First-principles data

## hydroxylated w-ZnO(0001) with a bridging OH coverage of 5.6 nm⁻², surface Zn atom (bonded to 4 O, and to Cl of the adsorbate; 1.0 Å below the adsorbate-free surface's top heavy atom) beside the adsorbed product of the step O-H* + MoO2Cl2 → O-MoO2Cl* + HCl, coverage 0.92 per nm²
r2SCAN+rVV10 results
remark: the slab has an unscreened polarization field; the product may have lower forms
Zn-O bond length (min): 1.99 Å
maximum Zn–O bond length: 2.23 Å
Zn–Cl(ads) bond length: 2.44 Å

## m-ZrO2(-111) hydroxylated with 4.5 bridging OH nm⁻², reaction Ru(tmm)(CO)3 → Ru(tmm)(CO)2* + CO (Ru(tmm)(CO)3 = tricarbonyl(trimethylenemethane)ruthenium) at a full inhibitor layer of aniline (bound by aniline + OH* → C6H6N* + H2O; 2.3 per nm²), less one molecule per cell,, 1.33 nm² cell
ωB97M-V//r2SCAN+rVV10 results
remark: not checked against measurements
reaction energy from the separated reactants to the adsorbed products: -0.07 eV
energy of the separated products relative to the separated reactants: -0.14 eV

## reaction MoCp(CO)2(NO)* → MoCp(CO)(NO)* + CO* on Mo(321)
r2SCAN+rVV10//rev-vdW-DF2 results
remark: the same calculation in rev-vdW-DF2 missed its lab check; the barrier may be too low, as DFT didn't follow the whole path; it probably has a faster way to split
activation energy from the adsorbed reactant: 0.58 eV
transition-state energy relative to the gas-phase reactant: -6.50 eV

## amorphous HfAl2O5 with one added Mo atom, charge +2, Fermi level at mid-gap, mean over cells' lowest sites
DFT-r2SCAN results
remark: not checked against measurements; a learned potential made the glass; the glass settled further in some cells
heat of solution relative to bulk Mo: 2.32 eV
solution energy relative to a free molybdenum atom: -3.30 eV

## CH3C(CH)CH* → CH3CCH* + CH* on Al/Rh-terminated RhAl(110)
optB88-vdW//rev-vdW-DF2 results
remark: the same calculation in rev-vdW-DF2 missed its lab check; the saddle has no imaginary mode on a rigid slab; the barrier may be too low, as DFT didn't follow the whole path
activation energy from the adsorbed reactant: 1.18 eV

## methyl-functionalized amorphous SiO2 (model of SiOCH) with 2.8 Si-CH3/nm² and 1.4 OH/nm², reaction O-H* + MoCp2H2 → O-MoH2(C5H5)* + CpH (MoCp2H2 = bis(cyclopentadienyl)dihydridomolybdenum), 1.45 nm² cell
r2SCAN+rVV10 results
remark: one patch of a glass that a learned potential made; the slab may have a lower form
d_TS(H–C) of the bond formed in the reaction: 1.16 Å
d_TS(Mo–O) of the bond formed in the reaction: 2.88 Å
d_TS(O–H) of the bond cleaved in the reaction: 1.76 Å
Mo-C interatomic distance at the TS geometry (min. of 5 bonds broken in the reaction): 2.21 Å
longest molybdenum–carbon distance in the transition state among the 5 such bonds broken in the reaction: 2.38 Å
minimum possible magnitude of the transition state's imaginary frequency: 230 cm-1

## zinc(II) selenide (ZnSe), P_Zn
DD-RSH-CAM results
charge-state transition level (+/0) referenced to the VBM: 1.88 eV
charge-state transition level (+/0) under the CBM: 1.21 eV
charge-state transition level (0/-) referenced to the VBM: 2.46 eV
charge-state transition level (0/-) under the CBM: 0.62 eV
experiment: ZnSe (F-43m): defect level above the valence band = 700 meV (for P, acceptor), defect level above the valence band = 600 meV (for P, acceptor)

## gaseous SbMe2(iPr)
PBE0-D3(BJ) results
magnitude of the dipole moment: 0.84 D
E_HOMO: -6.28 eV
calculated HOMO-LUMO energy gap: 6.08 eV
E_ZPVE: 434.5 kJ/mol
standard molar entropy at 298 K: 417 J/(mol K)
strongest IR band position (harmonic): 3022 cm-1

## a 6-atom Cu cluster on bare AlN(10-10), lowest flat-lying form
r2SCAN+rVV10 results
remark: the flat form isn't level
minimum Cu–Cu distance within the cluster: 2.33 Å
shortest interatomic distance to N in the surface: 1.91 Å
net Bader charge of the cluster: -0.51 e
net Hirshfeld spin moment of the cluster: 0.0 Bohr magnetons
adhesion energy from a single-point free-cluster reference at the supported geometry (positive if bound): 7.98 eV

## niobium monophosphide (NbP) in No. 109, free-standing (100) nanofilm (thickness 0.5 nm), 3 atomic layers, 300 K, current along [010]
RPBE on rescaled r2SCAN geometries results
remark: not checked against measurements; functionals differ widely on its moments
G_ball/W (ΔE_F = -0.2 eV): 3.54 G₀/nm
G_ball/W (ΔE_F = -0.1 eV): 2.81 G₀/nm
G_ball/W (ΔE_F = +0.1 eV): 3.12 G₀/nm
G_ball/W (ΔE_F = +0.2 eV): 2.92 G₀/nm

## loss of one H atom from adsorbed CH3CC to the surface, forming CH2CC* and H*, on Si-terminated NbSi2(10-12)
harmonic transition-state theory on rev-vdW-DF2 results
remark: this method missed its lab check on barriers
base-10 logarithm of the forward reaction rate constant in s⁻¹ at 200 °C: 1.9
base-10 logarithm of the forward reaction rate constant in s⁻¹ at 300 °C: 3.8
base-10 logarithm of the forward reaction rate constant in s⁻¹ at 400 °C: 5.1
lg(k_rev/s⁻¹) at 300 °C, site-normalised, unit coverages: 5.3

## glassy GeS2, one He atom, at one cell's lowest site, centred 3.74 Å from the nearest atom of the undisturbed glass, closest contact He to S 3.74 Å, at rest
r2SCAN+rVV10 results
remark: a learned potential made the glass
He Bader charge: -0.01 e
maximum displacement magnitude among the glass matrix atoms: 0.02 Å
distortion energy of the glass matrix: 0.00 eV

## Co(CH3NC(CH2)NCH3)(Me-amd) adsorbed on Si-terminated CoSi2(111), Me-amd: N,N'-dimethylacetamidinate
rev-vdW-DF2 results
net Bader charge of the adsorbate: -1.81 e
Δφ on adsorption at 1.49 nm² per adsorbate: -1.50 eV
ω_max of the adsorbate (harmonic): 3172 cm-1

## PtLa in No. 63, r2SCAN structure, axes a < c < b
r2SCAN + SOC results
Sharvin conductance per unit area through the (001) plane: 0.715 ×10¹⁵ S/m²
Sharvin conductance per unit area through the (100) plane: 0.583 ×10¹⁵ S/m²
Sharvin conductance per unit area through the (010) plane: 0.450 ×10¹⁵ S/m²
Sharvin conductance per unit area through the (110) plane: 0.586 ×10¹⁵ S/m²
Sharvin conductance per unit area through the (101) plane: 0.696 ×10¹⁵ S/m²
Sharvin conductance per unit area through the (011) plane: 0.679 ×10¹⁵ S/m²

## Si at the Mo(110)/β-Si3N4(0001) coincidence interface, substituting on the most compressed Mo site, one solute atom per 1.05 nm², matched at 15:2 surface cells, rotated by 19.5°, Si3N4 strained by 3.6% and 1.5%
DFT-r2SCAN results
remark: not checked against measurements; an idealized interface, with no sites tried inside the Si3N4
segregation energy from substitutional solution in bulk molybdenum (negative when the solute is bound): 1.08 eV

## a Si dangling bond (backed by three Si) near the interface of HfO2/SiO2 on Si(001) (model 2), 0.6 Å into the Si from interface 4, the lower (001) face of Si against SiO2, Fermi level at the VBM of Si, against H2 molecules
DFT-r2SCAN results
remark: one site in one model; not checked against measurements
defect formation energy from the H-passivated site, charge state +1: 1.36 eV
defect formation energy from the H-passivated site, charge state 0: 1.11 eV
defect formation energy from the H-passivated site, charge state -1: 1.68 eV

## iron–tantalum neutral-atom pair in isolation, lowest electronic state found, relative to the separate atoms
scalar-relativistic r2SCAN results
remark: not checked against measurements; lacks spin-orbit coupling, which matters here
potential energy of interaction with the atoms 1 Å apart: 119.4 eV
potential energy of interaction with the atoms 1.1 Å apart: 68.05 eV
potential energy of interaction with the atoms 1.2 Å apart: 37.68 eV
potential energy of interaction with the atoms 1.3 Å apart: 19.62 eV
potential energy of interaction with the atoms 1.4 Å apart: 9.020 eV
potential energy of interaction with the atoms 1.5 Å apart: 3.047 eV

## WC in P-6m2, randomly placed S atoms on C sites, 2.9 per 100 lattice sites, or 6% of the C sites, atoms at rest, averaged over directions
LDA + Kubo-Greenwood on PBEsol geometries results
remark: not checked against measurements; over 15% unsure, as the sampled cells differ; the extrapolation to zero broadening is over 20% unsure; the cells have too few levels near the Fermi level for a sure extrapolation
ρ_0: 33.9 μΩ-cm
concentration-normalised residual resistivity of the defects: 12 μΩ cm per % of sites

## monoclinic hafnium dioxide, S_O–In_Hf center, charge +3, at a 4-fold site of O, C1 symmetry
RPBE at r2SCAN's lattice results
average S–O bond length over 2 bonds to the defect S: 1.627 Å

## Mo3Al8 in No. 12, O_i, cell with β = 101°
PBEsol + defect scattering theory results
remark: not checked against measurements; only the initial slope, as a whole at.% may add far less; may not be converged with the cell's size
isotropic average of the dilute-limit defect resistivity per at.%: 12300 μΩ cm per at.%

## amorphous InGaZnO4 of low density (4.75 g/cm³), In atom (with a share of the trapped electrons; neighbours O at 2.15, 2.25, 2.50 and 2.52 Å; nearest metal Zn at 2.70 Å; 2.47 Å from the defect) at an O vacancy holding one H (charge -1; as H on metal; the missing O was bonded to 1 In, 1 Ga and 1 Zn; nearest metals Zn at 1.6 Å, Ga at 2.0 Å, In at 2.5 Å, Ga at 3.2 Å and Zn at 3.7 Å)
r2SCAN ΔSCF results
remark: not checked against measurements; a learned potential made the glass; metals trap two of the electrons, and in HSE06 such forms are almost never as stable as charge +1; without the cell's charged background, about 0.2 eV higher per unit of positive charge
In 3d core-level binding energy shift relative to the In average in the defect-free film: -0.49 eV

## GaN (P63mc) with Be on 2.78% of the Ga sites (1.2×10²¹ cm⁻³), periodic array of neutral dopants, at the undoped r2SCAN lattice, no spin-orbit coupling
TASK on r2SCAN geometries results
remark: the same calculation in HSE06 missed its lab check
calculated dopant-induced band-gap change ΔE_g between host-derived band edges: 0.010 eV

## [Cu(C2H8N2)(OH)] (solvent: water), distorted T-shaped, singlet, ligand bound by 2 amine N; ligand, in any protonation state: ethylenediamine
B3LYP-D4/C-PCM with no outer waters results
shortest bond length from Cu to the ligand's amine N: 1.979 Å
longest bond length from Cu to the ligand's amine N: 2.418 Å
Cu–O distance to the hydroxido ligand: 1.886 Å

## the reactant complex of the gas-phase abstraction Al(C2H5)3 + OH → Al(CH3CH)(C2H5)2 + H2O, doublet
r2SCAN-D4//ωB97X-D3(BJ) results
remark: not checked against measurements
enthalpy minus the summed enthalpies of the isolated reactants, all at 298 K: -277.1 kJ/mol

## wurtzite beryllia in No. 186, S_O
r2SCAN with HSE06 band edges results
remark: a further charge may be stable
lowest stable defect charge state: -2 e

## gas-phase electron-impact dissociative ionization e + CF3CHFCHF2 → CHF2CFCF3⁺ + H + 2e, parent molecule: 1,1,1,2,3,3-hexafluoropropane
PBE0-D3(BJ)//ωB97X-D3(BJ) results
thermochemical onset at 0 K: 13.87 eV

## gas-phase dissociative ionization e⁻ + SnH(OMe) → SnH⁺ + OCH3 + 2 e⁻
r2SCAN-D4//ωB97X-D3(BJ) results
remark: not checked against measurements
thermochemical onset at 0 K: 10.60 eV

## hydrogen–rhenium neutral-atom pair in isolation, lowest electronic state found, relative to the separate atoms
scalar-relativistic Hartree-Fock results
remark: not checked against measurements
potential energy of interaction with the atoms 0.3 Å apart: 504.7 eV
potential energy of interaction with the atoms 0.35 Å apart: 347.9 eV
potential energy of interaction with the atoms 0.4 Å apart: 247.8 eV

## disordered RuO2/Ru(0001) with 3.8 OH nm⁻², a stand-in for ruthenium's native oxide, reaction Ru(tmm)(CO)3 → Ru(tmm)(CO)2* + CO (Ru(tmm)(CO)3 = tricarbonyl(trimethylenemethane)ruthenium) at a full inhibitor layer of aniline (bound by aniline + OH* → C6H6N* + H2O; 3.8 per nm²), less one molecule per cell,, 1.57 nm² cell, gas at 10 Pa
transition-state theory on rev-vdW-DF2//r2SCAN+rVV10 results
remark: not checked against measurements; from a constrained structure, not a true saddle; its electronic state is in doubt; one patch of a glass that a learned potential made; the true top may be higher; with estimated vibrations
Arrhenius activation energy of the reaction from the adsorbed state at 250 °C: 1.70 eV
log10 of the first-order rate constant for reaction of the adsorbed species, in s⁻¹, at 250 °C: -3.9
log10 of the reaction probability at 250 °C: -15.0

## clean Ru(0001), reaction Ru(EtCp)2 → C14H17Ru* + H* (by C-H scission; Ru(EtCp)2 = bis(ethylcyclopentadienyl)ruthenium) at a full inhibitor layer of butanal (bound by butanal → C4H7O* + ½ H2; 3.8 per nm²), less one molecule per cell,, 1.57 nm² cell
r2SCAN+rVV10 results
remark: not checked against measurements; the inhibitors move aside, over an unknown barrier
transition-state energy relative to the separated reactants: -0.59 eV
activation barrier from the adsorbed state: 0.36 eV
shift of the transition-state energy by the inhibitor, inhibited less uninhibited surface, each at its best site: 1.70 eV
reaction energy from the separated reactants to the adsorbed products: -1.37 eV

## Si0.5Ge0.5(100)-(2×1), with one F on each dimer atom, etch step (*Si)SiF3 + *Ge-F → *Si + *Ge + SiF4(g) (SiF4 leaving, with a neighbour's F; once the site has reacted with 2 F2), at a site where one Si atom starts bonded to F at 1.56, F at 1.59, F at 1.60, Si at 2.34 Å, 1.22 nm² cell
r2SCAN+rVV10 results
remark: this method missed its lab check on desorption; one random arrangement of the alloy
energy of reaction with the products at infinite separation: 0.19 eV
desorption energy (E_des) of the gas-phase product: 0.41 eV

## bare (110) face of NiAl, C atom (bonded to 2 H, and to 2 Ni and Al of the surface) of intact adsorbed CH2, coverage 1.08 per nm²
r2SCAN+rVV10 results
C-H bond length (min): 1.09 Å
maximum C–H bond length: 1.12 Å
shortest C–Ni bond length to the surface: 1.98 Å
longest adsorbate–surface C–Ni bond: 2.03 Å
adsorbate–substrate bond distance d(C–Al): 2.07 Å
height relative to the topmost heavy atom of the surface before adsorption: 1.3 Å